DFT results

## interface between ScSb and InP(001)
r2SCAN with HSE06 band edges results
remark: this method failed its lab check
n-type SBH: -0.16 eV
p-type SBH: 1.50 eV

## monoclinic TaAs2(20-1) on top of tetragonal Na4OI2(001)
r2SCAN+rVV10 with HSE06 band edges results
remark: this method failed a lab check: a barrier's change between two metals on one substrate
n-type SBH: 2.93 eV
p-type SBH: 0.79 eV

## RhPb2 on 3C-SiC(001)
r2SCAN with HSE06 band edges results
remark: this method failed its lab check
n-type SBH: 0.78 eV
p-type SBH: 1.44 eV

## a-Ga0.9La0.1O1.5/GaN stack
r2SCAN with hybrid band edges results
remark: a learned potential made the glass; this method failed a lab check: barrier for electrons
CBO (Ga0.9La0.1O1.5 relative to GaN): 0.605 eV